r²SCAN+rVV10 gives Hf(NEt2)4 adsorbed on bare β-Mo2N(001) (coverage 0.69 × 10¹⁴ cm⁻², molecular state) (remark: the surface is metastable, as it has a lower form) a surface preparation energy (distortion to the adsorption geometry) of 0.85 eV, an adsorbate contribution to the deformation energy of 3.41 eV, an adsorbate-surface interaction energy E_int at the adsorbed geometry of -7.43 eV and a nonlocal dispersion contribution to the adsorption energy of -1.94 eV. r²SCAN+rVV10 gives the 6-cation-layer free-standing (100) slab of C2/m θ-Al₂O₃ (indices based on a 11.8 × 2.9 × 5.6 Å unit cell, 2×1 supercell, coverage of 2 HCl per 33 Å² on each side) (remark: not checked against measurements; some molecules are loosely bound and turn easily; sensitive to the arrangement of H; the k-mesh can miss a band edge) an ionization energy averaged over both surfaces of 8.32 eV, a mean of the top- and bottom-surface EAs of 3.58 eV and a calculated band gap E_g (counting any surface states) of 4.74 eV.